Calculated properties

When VSn3O8 in Immm is calculated with LAK, the maximum spin magnetic moment on a single atom is 1.013 μB.